Relaxed structures from a DFT study of these cases:
- a Ga dangling bond (backed by three N) with added Cl near the interface of SiO2 on GaN(1-100)
- a Ga dangling bond (backed by three N) near the interface of SiO2 on GaN(1-100)

They can include metastable forms and reference structures, such as a clean host or a free molecule. Learned potentials proposed many of the starting structures, and made any amorphous part.

A periodic cell (ClGa80H3N80O70Si35, charge +4), relaxed in r2SCAN:
269
Lattice="12.7344 0 0 0 10.3688 0 -0.7418 0.9081 25.2844" pbc="T T T"
N 10.904 4.699 0.423
Ga 10.915 2.725 0.578
N 4.588 4.849 0.62
Ga 10.955 7.937 0.637
Ga 1.403 8.044 0.591
N 10.868 9.884 0.644
N 1.476 10.03 0.599
Ga 1.411 2.796 0.67
N 7.723 4.615 0.706
N 1.407 4.748 0.662
Ga 4.595 2.89 0.786
Ga 7.737 8.027 0.762
Ga 4.541 8.074 0.805
N 4.63 10.017 0.833
Ga 7.736 2.704 0.931
N 7.705 9.976 0.911
Ga 12.536 0.236 1.485
Ga 9.354 5.346 1.537
Ga 12.493 5.418 1.461
N 12.52 2.186 1.571
Ga 2.977 5.479 1.583
N 9.364 7.302 1.625
N 12.565 7.373 1.589
Ga 9.37 0.212 1.714
Ga 2.99 0.288 1.688
N 2.991 2.238 1.68
N 9.413 2.151 1.723
Ga 6.175 5.419 1.65
N 2.925 7.422 1.68
N 6.167 7.371 1.695
Ga 6.15 0.275 1.837
N 6.123 2.209 1.829
N 12.509 4.789 3.349
Ga 12.512 2.826 3.404
N 2.974 4.817 3.434
N 9.35 4.778 3.423
Ga 12.535 8.012 3.416
N 12.531 9.975 3.376
Ga 9.367 2.825 3.514
Ga 2.964 2.861 3.495
N 6.153 4.807 3.5
Ga 2.934 8.033 3.502
Ga 6.147 8.011 3.538
Ga 9.349 7.98 3.471
N 9.351 9.931 3.526
N 2.967 9.988 3.504
Ga 6.144 2.86 3.604
N 6.15 9.954 3.619
Ga 1.352 5.432 4.337
Ga 10.951 5.418 4.343
Ga 10.968 0.229 4.377
Ga 1.352 0.256 4.372
N 1.357 2.211 4.382
N 7.775 2.192 4.449
N 10.963 2.184 4.409
Ga 4.544 5.447 4.402
Ga 7.771 5.424 4.39
N 1.353 7.385 4.42
N 4.536 7.394 4.432
N 7.764 7.37 4.42
N 10.96 7.371 4.386
Ga 7.773 0.236 4.454
Ga 4.536 0.257 4.46
N 4.537 2.209 4.461
Ga 1.354 2.846 6.216
Ga 10.93 2.84 6.234
N 1.357 4.801 6.196
N 4.552 4.806 6.246
N 7.755 4.794 6.237
N 10.93 4.795 6.203
Ga 10.944 8.017 6.232
N 1.359 9.983 6.223
N 10.94 9.97 6.226
Ga 7.756 2.842 6.272
Ga 4.543 2.854 6.274
Ga 1.36 8.027 6.251
Ga 4.535 8.028 6.272
Ga 7.749 8.019 6.262
N 4.538 9.976 6.284
N 7.752 9.969 6.284
Ga 2.942 5.441 7.139
Ga 12.511 5.434 7.146
N 2.941 2.205 7.155
N 6.153 2.205 7.172
N 9.35 2.201 7.188
N 12.511 2.201 7.162
Ga 6.159 5.436 7.155
Ga 9.35 5.429 7.158
N -0.21 7.388 7.209
N 2.941 7.395 7.211
N 6.141 7.387 7.171
N 9.358 7.382 7.163
Ga 2.939 10.622 7.162
Ga 6.144 10.619 7.164
Ga 9.357 10.616 7.163
Ga 12.516 10.617 7.154
Ga 9.327 2.849 9.026
Ga -0.243 2.852 8.982
Ga 2.952 2.853 8.971
Ga 6.157 2.854 8.998
N -0.232 4.806 8.996
N 2.943 4.807 8.979
N 6.162 4.804 9
N 9.342 4.797 9.006
Ga 6.138 8.02 9.008
Ga 9.353 8.025 8.995
N -0.229 9.974 9.001
N 2.945 9.98 9.009
N 6.136 9.972 8.995
N 9.341 9.982 9.004
Ga -0.201 8.023 9.058
Ga 2.947 8.03 9.061
N 1.357 2.189 9.874
N 4.552 2.192 9.885
Ga 4.551 5.448 9.877
Ga 1.359 5.464 9.906
N 7.752 7.37 9.876
Ga 1.351 10.601 9.895
Ga 4.555 10.609 9.892
Ga 7.726 10.642 9.884
Ga 10.924 10.626 9.917
N 7.729 2.226 9.966
N 10.921 2.212 9.955
Ga 7.758 5.417 9.951
Ga 10.917 5.428 9.954
N 4.542 7.402 9.986
N 10.94 7.384 9.968
N 1.384 7.412 10.091
Ga 1.351 2.908 11.639
Ga 4.572 2.866 11.679
N 4.555 4.809 11.684
N 1.352 4.853 11.727
Ga 7.754 8.042 11.662
N 7.702 9.991 11.68
Ga 7.702 2.857 11.829
Ga 10.911 2.885 11.783
N 7.776 4.796 11.82
N 10.896 4.826 11.81
Ga 4.58 8.001 11.847
Ga 10.926 8.007 11.787
N 1.356 9.928 11.783
N 4.523 9.956 11.768
N 10.937 9.961 11.765
Ga 1.413 7.976 12.01
N 2.933 2.222 12.546
Ga 2.94 10.698 12.455
N -0.177 2.182 12.619
N 6.235 7.344 12.647
Ga -0.238 10.623 12.624
Ga 9.291 10.618 12.606
N 6.081 2.156 12.747
N 9.326 2.174 12.657
Ga 2.984 5.406 12.654
Ga 6.139 5.382 12.684
N 9.304 7.451 12.677
Ga 6.152 10.575 12.704
Ga -0.232 5.365 12.764
Ga 9.33 5.463 12.838
N -0.249 7.342 12.949
N 3.1 7.366 13.08
H 9.354 2.437 13.646
Si 2.882 2.876 14.206
O 5.92 4.418 14.207
O 2.883 4.455 14.165
O 6.066 9.565 14.212
O 9.11 9.828 14.202
Si 0.017 2.775 14.272
O -0.184 4.357 14.273
Si 6.355 7.994 14.291
Si 9.175 8.234 14.272
O -0.088 9.625 14.348
Si 5.738 2.84 14.37
O 9.557 5.121 14.603
Si 12.137 7.968 14.568
O 1.494 2.293 14.785
O 4.246 2.304 14.824
Si 3.601 7.487 14.852
O 7.811 7.629 14.919
Cl 1.669 9.612 14.903
O 5.176 7.142 15.006
O 10.59 7.89 14.958
O 11.652 1.892 15.053
O 6.637 2.154 15.475
O 3.65 9.039 15.569
O 2.772 6.516 15.815
O 0.097 7.321 15.835
Si 9.406 4.73 16.166
O 7.937 4.139 16.42
Si 11.378 2.279 16.614
O 10.424 3.547 16.582
Si 7.31 2.726 16.834
O 8.283 1.493 17.121
O 0.068 2.688 17.241
O 9.647 5.882 17.265
Si 3.907 9.242 17.275
O 10.793 1.016 17.418
Si 2.787 6.447 17.465
Si 0.076 7.591 17.469
O 0.375 9.181 17.584
O 2.756 10.322 17.598
O 3.672 7.754 17.852
O 1.27 6.63 17.984
O 5.291 9.71 17.961
O 6.395 3.035 18.107
O 3.439 5.131 18.114
Si 9.367 1.058 18.199
O 11.473 7.304 18.281
Si 1.424 10.012 18.491
Si 10.108 6.523 18.674
Si 0.453 2.53 18.808
O 9.033 9.988 18.767
O 0.836 0.99 19.096
O 1.662 3.505 19.093
O 8.914 7.477 19.178
O 9.415 2.206 19.34
O 4.179 2.825 19.303
Si 3.135 4.046 19.304
Si 5.762 2.596 19.519
O 1.86 9.001 19.641
Si 5.646 9.891 19.581
O 11.945 2.955 19.723
O 6.078 1.052 19.82
Si 8.546 8.893 19.835
O 10.439 5.564 19.954
O 6.929 8.995 20.023
Si 10.617 2.376 20.419
O 4.312 9.605 20.477
O 6.35 3.432 20.783
O 3.202 4.689 20.776
Si 2.939 8.79 20.809
O 10.951 0.892 20.941
O 3.347 7.251 20.864
O 8.186 5.298 21.21
O 5.531 5.88 21.231
O 9.419 9.109 21.206
Si 9.784 5.036 21.345
O 10.116 3.456 21.506
Si 3.926 5.914 21.493
Si 6.696 4.798 21.561
O 12.067 8.956 21.776
Si 10.728 9.896 21.769
O 2.078 9.149 22.123
O 10.369 5.731 22.73
Si 0.599 9.274 22.767
O 3.536 5.828 23.083
O 0.324 10.855 23.116
O 6.665 4.701 23.2
O 10.546 10.405 23.297
O 2.645 0.89 23.845
O 8.224 11 23.834
O 5.446 11.052 23.896
O 8.288 6.638 23.968
Si 9.898 6.458 24.095
O 0.587 8.41 24.145
Si 1.108 1.286 24.246
O 5.665 6.895 24.173
Si 9.764 1.017 24.268
Si 6.912 5.883 24.257
O 10.094 2.584 24.364
O 0.797 2.847 24.362
Si 4.062 6.65 24.35
O 10.481 7.914 24.375
Si 6.877 1.16 24.534
Si 4.047 1.299 24.492
O 4.119 2.893 24.546
O 3.482 8.125 24.522
H 7.157 8.7 24.515
O 7.001 2.733 24.659
H 0.697 5.991 24.978

A periodic cell (ClGa80H3N80O70Si35, charge +2), relaxed in r2SCAN:
269
Lattice="12.7344 0 0 0 10.3688 0 -0.7418 0.9081 25.2844" pbc="T T T"
N 10.894 4.707 0.429
Ga 10.905 2.733 0.597
N 4.571 4.84 0.624
Ga 1.395 8.042 0.604
N 10.854 9.891 0.645
N 1.463 10.031 0.602
Ga 1.404 2.795 0.683
N 7.714 4.614 0.709
N 1.395 4.747 0.672
Ga 10.934 7.939 0.652
Ga 7.74 8.017 0.695
Ga 4.593 2.883 0.799
Ga 4.551 8.062 0.803
N 4.622 10.015 0.833
Ga 7.732 2.7 0.945
N 7.699 9.984 0.91
Ga 12.521 0.238 1.49
Ga 9.338 5.365 1.549
Ga 12.482 5.426 1.471
N 12.512 2.188 1.579
Ga 6.167 5.427 1.65
Ga 2.968 5.48 1.589
N 9.345 7.312 1.634
N 12.55 7.377 1.593
Ga 9.348 0.211 1.721
Ga 2.985 0.282 1.69
N 2.981 2.232 1.688
N 9.406 2.156 1.732
N 2.921 7.42 1.677
N 6.16 7.37 1.69
Ga 6.149 0.267 1.838
N 6.111 2.206 1.837
Ga 12.51 2.824 3.412
N 2.97 4.811 3.44
N 9.347 4.774 3.429
N 12.505 4.786 3.358
Ga 12.531 8.008 3.421
N 12.527 9.972 3.382
Ga 9.371 2.822 3.52
Ga 2.966 2.855 3.5
N 6.151 4.802 3.501
Ga 2.94 8.025 3.499
Ga 6.158 8 3.52
Ga 9.351 7.972 3.463
N 9.351 9.929 3.532
N 2.964 9.982 3.508
Ga 6.148 2.854 3.605
N 6.148 9.949 3.62
Ga 1.351 5.43 4.333
Ga 10.945 5.421 4.343
Ga 7.771 0.229 4.45
Ga 10.962 0.225 4.375
Ga 1.351 0.251 4.365
N 1.356 2.206 4.389
N 10.962 2.181 4.421
Ga 4.546 5.444 4.396
Ga 7.767 5.423 4.387
N 1.355 7.381 4.423
N 4.538 7.389 4.433
N 7.763 7.367 4.429
N 10.958 7.37 4.399
Ga 4.539 0.249 4.453
N 4.535 2.203 4.467
N 7.774 2.187 4.458
Ga 1.36 2.84 6.213
Ga 10.938 2.834 6.233
N 1.362 4.795 6.202
N 4.557 4.799 6.25
N 7.76 4.788 6.243
N 10.935 4.789 6.212
Ga 1.368 8.02 6.245
Ga 10.951 8.01 6.229
N 1.365 9.976 6.228
N 10.946 9.964 6.235
Ga 4.552 2.846 6.269
Ga 7.766 2.835 6.268
Ga 4.546 8.019 6.261
Ga 7.758 8.012 6.252
N 4.544 9.97 6.286
N 7.759 9.963 6.29
Ga 2.949 5.437 7.13
Ga 6.165 5.431 7.145
Ga 9.354 5.425 7.15
Ga 12.516 5.431 7.139
Ga 2.947 10.616 7.15
Ga 12.52 10.612 7.144
N 2.948 2.199 7.16
N 6.16 2.199 7.179
N 9.356 2.196 7.197
N 12.518 2.195 7.17
N -0.201 7.383 7.218
N 2.949 7.389 7.215
N 6.147 7.381 7.177
N 9.364 7.377 7.172
Ga 6.151 10.613 7.153
Ga 9.361 10.611 7.155
Ga -0.233 2.848 8.976
Ga 2.961 2.849 8.962
Ga 9.338 2.844 9.018
Ga 6.168 2.85 8.989
N -0.223 4.802 9.005
N 2.952 4.803 8.984
N 6.17 4.8 9.005
N 9.35 4.793 9.012
Ga -0.192 8.018 9.05
Ga 2.958 8.025 9.05
Ga 6.149 8.016 8.998
Ga 9.362 8.021 8.986
N -0.22 9.969 9.007
N 2.955 9.975 9.012
N 6.146 9.968 8.998
N 9.349 9.978 9.011
N 1.368 2.186 9.879
N 4.561 2.19 9.887
Ga 4.56 5.445 9.868
Ga 7.767 5.415 9.94
Ga 10.925 5.425 9.946
Ga 1.367 5.462 9.899
N 7.761 7.367 9.881
Ga 1.36 10.6 9.88
Ga 4.566 10.607 9.877
Ga 7.735 10.639 9.876
Ga 10.931 10.624 9.906
N 7.738 2.223 9.971
N 10.931 2.209 9.961
N 4.551 7.399 9.99
N 10.95 7.38 9.973
N 1.395 7.409 10.097
Ga 1.361 2.909 11.632
Ga 4.581 2.869 11.668
N 4.564 4.811 11.686
N 1.361 4.853 11.732
Ga 7.763 8.043 11.655
N 7.711 9.991 11.683
Ga 7.713 2.856 11.819
Ga 10.918 2.884 11.775
N 7.785 4.795 11.823
N 10.903 4.825 11.816
Ga 4.589 8 11.837
Ga 10.932 8.007 11.779
N 1.366 9.928 11.786
N 4.534 9.956 11.767
N 10.945 9.96 11.768
Ga 1.422 7.975 11.998
Ga 2.952 10.702 12.434
N 2.943 2.224 12.549
N -0.166 2.183 12.621
N 6.244 7.346 12.649
Ga -0.23 10.626 12.609
Ga 9.299 10.618 12.6
N 6.088 2.158 12.744
N 9.335 2.174 12.66
Ga 2.994 5.408 12.65
Ga 6.149 5.383 12.676
N 9.312 7.452 12.68
Ga 6.16 10.576 12.695
Ga -0.223 5.361 12.758
Ga 9.337 5.462 12.833
N -0.241 7.339 12.952
N 3.11 7.368 13.085
H 9.361 2.439 13.648
Si 2.893 2.878 14.202
O 5.931 4.423 14.208
O 2.894 4.458 14.166
O 6.076 9.569 14.212
O 9.129 9.83 14.204
Si 0.028 2.775 14.269
O -0.18 4.356 14.277
Si 6.363 7.998 14.287
Si 9.184 8.235 14.267
Si 5.748 2.843 14.358
O -0.091 9.622 14.353
O 9.548 5.128 14.609
Si 12.14 7.96 14.563
O 1.505 2.3 14.792
O 4.257 2.312 14.829
Si 3.611 7.493 14.85
O 7.818 7.637 14.922
Cl 1.647 9.616 14.905
O 5.187 7.147 15.01
O 10.595 7.885 14.963
O 11.666 1.889 15.055
O 6.655 2.159 15.46
O 3.658 9.038 15.575
O 2.782 6.52 15.814
O 0.101 7.319 15.835
Si 9.405 4.733 16.169
O 7.935 4.147 16.439
Si 11.377 2.277 16.611
O 10.419 3.542 16.571
Si 7.306 2.728 16.829
O 8.282 1.499 17.122
O 0.06 2.69 17.248
O 9.656 5.878 17.274
Si 3.909 9.24 17.273
O 10.787 1.015 17.413
Si 2.793 6.447 17.462
Si 0.081 7.591 17.467
O 0.378 9.181 17.583
O 2.758 10.321 17.599
O 3.676 7.752 17.854
O 1.274 6.628 17.979
O 5.29 9.709 17.963
O 6.368 3.023 18.087
O 3.441 5.128 18.107
Si 9.366 1.07 18.204
O 11.478 7.306 18.278
Si 1.429 10.007 18.496
Si 10.11 6.53 18.682
Si 0.451 2.527 18.814
O 9.019 10.008 18.778
O 0.836 0.987 19.093
O 1.665 3.5 19.078
O 8.918 7.497 19.164
O 9.422 2.235 19.325
O 4.177 2.833 19.317
Si 3.131 4.052 19.308
Si 5.762 2.599 19.518
O 1.867 8.992 19.636
Si 5.639 9.892 19.587
O 11.95 2.958 19.734
O 6.076 1.054 19.813
Si 8.545 8.904 19.846
O 10.442 5.583 19.964
O 6.925 8.995 20.021
Si 10.612 2.387 20.426
O 4.302 9.615 20.476
O 6.372 3.437 20.76
O 3.171 4.707 20.769
Si 2.931 8.792 20.825
O 10.928 0.895 20.921
O 3.361 7.259 20.863
O 8.182 5.313 21.182
O 5.512 5.858 21.224
O 9.416 9.114 21.208
Si 9.778 5.056 21.361
O 10.109 3.473 21.5
Si 3.912 5.915 21.511
Si 6.698 4.801 21.563
O 12.059 8.977 21.773
Si 10.721 9.912 21.787
O 2.06 9.152 22.12
O 10.366 5.746 22.733
Si 0.584 9.286 22.789
O 3.49 5.824 23.081
O 0.319 10.873 23.11
O 6.686 4.682 23.183
O 10.533 10.443 23.294
O 2.632 0.884 23.847
O 8.214 11.042 23.827
O 8.276 6.601 23.949
O 5.43 11.072 23.892
Si 9.882 6.466 24.114
O 5.633 6.832 24.141
O 0.562 8.425 24.152
Si 9.746 1.042 24.282
Si 1.098 1.288 24.259
Si 6.899 5.861 24.262
O 10.091 2.607 24.368
O 0.789 2.851 24.367
Si 4.039 6.634 24.36
O 10.445 7.93 24.371
Si 6.863 1.171 24.547
Si 4.032 1.303 24.502
O 4.076 2.899 24.544
O 3.472 8.113 24.517
H 7.058 8.726 24.474
O 6.958 2.744 24.668
H 0.683 5.994 24.99

A periodic cell (ClGa80H3N80O70Si35, charge +2), relaxed in r2SCAN:
269
Lattice="12.7344 0 0 0 10.3688 0 -0.7418 0.9081 25.2844" pbc="T T T"
N 10.895 4.714 0.421
Ga 10.903 2.739 0.593
N 4.572 4.843 0.628
Ga 1.39 8.05 0.614
N 10.85 9.898 0.645
N 1.461 10.039 0.602
Ga 1.401 2.802 0.686
N 7.716 4.617 0.702
N 1.393 4.754 0.672
Ga 10.931 7.946 0.654
Ga 7.736 8.021 0.693
Ga 4.591 2.885 0.801
Ga 4.549 8.065 0.801
N 4.62 10.018 0.829
Ga 7.73 2.703 0.941
N 7.696 9.989 0.904
Ga 12.517 0.245 1.493
Ga 9.338 5.369 1.546
Ga 12.48 5.43 1.471
N 12.508 2.193 1.575
Ga 2.966 5.484 1.591
N 9.341 7.317 1.628
N 12.546 7.382 1.594
Ga 9.344 0.216 1.721
Ga 2.984 0.286 1.692
N 2.979 2.236 1.685
N 9.403 2.16 1.726
Ga 6.169 5.429 1.652
N 2.92 7.425 1.675
N 6.157 7.372 1.686
Ga 6.146 0.27 1.836
N 6.11 2.209 1.834
Ga 12.503 2.826 3.411
N 2.964 4.813 3.438
N 9.341 4.777 3.423
N 12.498 4.789 3.354
Ga 12.524 8.011 3.424
N 12.52 9.975 3.379
Ga 9.365 2.825 3.517
Ga 2.96 2.857 3.499
N 6.146 4.803 3.498
Ga 2.935 8.027 3.499
Ga 6.152 8.002 3.519
Ga 9.343 7.974 3.461
N 9.344 9.931 3.528
N 2.958 9.984 3.505
Ga 6.142 2.855 3.604
N 6.141 9.95 3.615
Ga 1.344 5.431 4.332
Ga 10.937 5.422 4.341
Ga 7.763 0.23 4.447
Ga 10.954 0.226 4.375
Ga 1.344 0.252 4.365
N 1.349 2.207 4.383
N 10.955 2.181 4.415
Ga 4.54 5.445 4.394
Ga 7.762 5.424 4.385
N 1.349 7.382 4.419
N 4.532 7.389 4.43
N 7.755 7.367 4.424
N 10.949 7.371 4.394
Ga 4.532 0.25 4.453
N 4.53 2.203 4.462
N 7.768 2.188 4.451
Ga 1.35 2.838 6.21
Ga 10.928 2.831 6.229
N 1.351 4.793 6.197
N 4.547 4.798 6.245
N 7.75 4.786 6.237
N 10.923 4.786 6.204
Ga 1.356 8.019 6.244
Ga 7.747 8.011 6.25
Ga 10.938 8.009 6.227
N 1.355 9.975 6.222
N 10.935 9.963 6.23
Ga 4.542 2.845 6.267
Ga 7.757 2.833 6.263
Ga 4.535 8.019 6.26
N 4.533 9.969 6.284
N 7.746 9.961 6.281
Ga 2.937 5.435 7.125
Ga 6.155 5.429 7.141
Ga 9.344 5.422 7.148
Ga 12.502 5.427 7.134
Ga 12.511 10.607 7.145
N 2.938 2.197 7.154
N 6.151 2.197 7.171
N 9.345 2.193 7.189
N 12.508 2.191 7.161
N 2.938 7.387 7.211
N 6.136 7.379 7.174
N 9.35 7.373 7.167
N 12.52 7.379 7.209
Ga 2.934 10.613 7.151
Ga 6.141 10.61 7.151
Ga 9.348 10.607 7.151
Ga -0.247 2.839 8.97
Ga 2.945 2.844 8.957
Ga 6.16 2.846 8.982
Ga 9.327 2.837 9.013
N -0.242 4.793 8.993
N 2.937 4.8 8.978
N 6.158 4.797 8.999
N 9.336 4.786 9.007
Ga -0.215 8.013 9.043
Ga 2.937 8.026 9.046
Ga 6.135 8.016 8.995
Ga 9.346 8.017 8.986
N -0.23 9.962 9.001
N 2.938 9.973 9.01
N 6.133 9.966 8.995
N 9.329 9.972 8.997
N 1.355 2.176 9.869
N 4.552 2.188 9.874
N 10.917 2.202 9.948
Ga 4.546 5.444 9.854
Ga 7.756 5.412 9.934
Ga 10.911 5.413 9.949
Ga 1.344 5.455 9.885
N 7.74 7.364 9.886
Ga 1.343 10.588 9.901
Ga 4.549 10.604 9.873
Ga 7.724 10.63 9.877
Ga 10.915 10.613 9.9
N 7.726 2.215 9.964
N 4.532 7.397 9.986
N 10.928 7.366 9.963
N 1.376 7.403 10.085
Ga 1.333 2.882 11.623
Ga 4.574 2.869 11.649
N 1.328 4.832 11.71
N 4.55 4.815 11.676
Ga 7.748 8.036 11.663
N 10.912 9.948 11.722
N 7.692 9.984 11.691
Ga 7.713 2.849 11.809
Ga 10.911 2.855 11.771
N 7.773 4.79 11.814
N 10.89 4.799 11.817
Ga 4.573 8.015 11.822
Ga 10.912 7.999 11.774
N 1.359 9.929 11.799
N 4.527 9.962 11.76
Ga 1.341 7.988 11.979
N 2.945 2.233 12.53
Ga 2.947 10.691 12.469
N -0.183 2.144 12.615
Ga 2.952 5.386 12.593
Ga 9.301 10.589 12.604
N 6.078 2.174 12.74
N 9.322 2.152 12.656
Ga 6.143 5.39 12.653
N 6.207 7.353 12.664
N 9.286 7.424 12.679
Ga -0.276 10.554 12.687
Ga 6.148 10.586 12.69
Ga -0.244 5.363 12.767
Ga 9.331 5.441 12.833
N -0.273 7.322 12.927
N 3.073 7.358 13.084
H 9.348 2.429 13.64
O 2.846 4.475 14.143
Si 0.016 2.741 14.244
Si 2.899 2.897 14.166
O 5.936 4.465 14.208
O 6.016 9.587 14.224
O 9.126 9.785 14.204
Si 5.761 2.883 14.345
O -0.14 4.326 14.271
Si 6.34 8.02 14.29
Si 9.186 8.19 14.281
O -0.292 9.633 14.266
Si 12.107 8.087 14.527
O 9.515 5.039 14.604
O 1.522 2.241 14.755
O 4.267 2.39 14.835
Si 3.563 7.369 14.78
O 7.784 7.635 14.924
O 10.573 7.759 14.97
Cl 2.53 10.26 15.005
O 11.661 1.896 15.07
O 5.141 7.215 15.06
O 6.68 2.19 15.436
O 3.577 9.018 15.6
O 2.768 6.471 15.82
O 0.159 7.441 15.774
Si 9.422 4.716 16.183
O 7.955 4.146 16.518
Si 11.395 2.267 16.626
O 10.452 3.546 16.619
Si 7.313 2.717 16.828
O 8.285 1.482 17.112
O 0.098 2.635 17.26
O 9.686 5.89 17.256
O 10.793 1.015 17.442
Si 0.094 7.652 17.397
Si 2.771 6.409 17.464
Si 3.96 9.211 17.454
O 0.445 9.23 17.571
O 2.839 10.315 17.71
O 3.72 7.69 17.836
O 1.264 6.665 17.951
O 6.333 2.956 18.069
O 3.419 5.103 18.122
O 5.367 9.658 18.051
Si 9.363 1.078 18.21
O 11.49 7.37 18.219
Si 10.143 6.565 18.649
Si 1.448 10.008 18.553
Si 0.456 2.514 18.835
O 8.995 10.032 18.812
O 1.659 3.497 19.112
O 8.938 7.518 19.139
O 0.877 0.988 19.161
O 9.404 2.251 19.326
O 4.179 2.815 19.348
Si 3.131 4.032 19.337
Si 5.77 2.592 19.53
O 11.939 2.953 19.721
O 1.898 8.963 19.66
Si 5.69 9.884 19.69
O 6.089 1.054 19.879
O 10.481 5.633 19.948
Si 8.577 8.9 19.87
O 6.962 8.982 20.117
Si 10.596 2.404 20.423
O 4.321 9.597 20.52
O 6.406 3.462 20.732
O 3.184 4.696 20.789
O 10.91 0.914 20.93
O 3.369 7.245 20.884
Si 2.945 8.777 20.871
O 8.201 5.355 21.149
O 5.522 5.861 21.227
O 9.458 9.094 21.221
Si 9.799 5.101 21.337
O 10.113 3.513 21.48
Si 6.729 4.821 21.549
Si 3.926 5.902 21.533
O 12.082 8.997 21.769
Si 10.739 9.925 21.798
O 2.072 9.158 22.148
O 10.374 5.778 22.72
Si 0.589 9.297 22.805
O 3.492 5.811 23.095
O 0.323 10.884 23.112
O 6.729 4.688 23.166
O 10.542 10.45 23.302
O 2.632 0.896 23.845
O 8.214 11.048 23.822
O 8.281 6.62 23.947
O 5.428 11.078 23.885
Si 9.887 6.481 24.11
O 5.635 6.821 24.127
O 0.56 8.431 24.16
Si 9.746 1.048 24.285
Si 1.099 1.3 24.264
Si 6.911 5.864 24.257
O 10.088 2.614 24.362
O 0.788 2.862 24.366
Si 4.044 6.631 24.369
O 10.45 7.944 24.37
Si 6.862 1.176 24.544
Si 4.033 1.31 24.502
O 4.077 2.906 24.542
O 3.48 8.112 24.514
H 7.042 8.731 24.47
O 6.951 2.749 24.662
H 0.682 6 24.989
